DFT results

The (101) surface of Th2Cu (I4/mcm) (8.9 Å film) was studied in r2SCAN+D3(BJ), where its work function equals 3.16 eV.